Calculated properties

formula & symmetry & system & theory & remark & log10 of the vacancies per host atom needed to trap half of the Ar (100 °C) & log10 of the vacancies per host atom needed to trap half of the Ar (400 °C) & log10 of the vacancies per host atom needed to trap half of the Ar (800 °C) \\
\hline
Ni3Si (trinickel silicide) & Pm-3m, no. 221 & Ar trapped at a vacancy of Ni & RPBE on rescaled r2SCAN geometries & not checked against measurements; the lowest interstitial has a host atom off its site, which may take a high barrier to reach; in the undisturbed crystal it would dissolve less, bind to vacancies more strongly and perhaps move faster; the small cell strains the interstitial, raising its energy & -54.0 & -29.6 & -18.3 \\
HfN (hafnium(III) nitride) & Fm-3m, no. 225 & Ar trapped at a vacancy of Hf & RPBE on rescaled r2SCAN geometries & not checked against measurements; the small cell strains the interstitial, raising its energy & -101.7 & -56.2 & -35.1 \\
CoAl (cobalt monoaluminide) & Pm-3m, no. 221 & Ar trapped at a vacancy of Co & r2SCAN+rVV10 on rescaled r2SCAN geometries & not checked against measurements; run without spin, though r2SCAN would give the crystal moments; the small cell strains the interstitial, raising its energy & -72.4 & -40.1 & -25.1 \\
CoSi2 & Fm-3m & Ar trapped at a vacancy of Co & DFT (r2SCAN) & not checked against measurements & -22.3 & -12.2 & -7.5 \\
IrO2 (iridium(IV) oxide) & P42/mnm, no. 136 & Ar trapped at a vacancy of Ir & r2SCAN+rVV10 on rescaled r2SCAN geometries & not checked against measurements & -60.6 & -33.9 & -21.6 \\
Os-Al compound OsAl & Pm-3m, no. 221 & Ar trapped at a vacancy of Al & DFT (r2SCAN) & not checked against measurements; the small cell strains the interstitial, raising its energy; the lone vacancy reconstructs, with one Os atom moved from its own site to a site of Al & -84.7 & -46.8 & -29.2 \\
WC & P-6m2 & Ar trapped at a vacancy of W & r2SCAN+rVV10 on rescaled r2SCAN geometries & not checked against measurements; the small cell strains the interstitial, raising its energy & -123.8 & -68.6 & -43.1 \\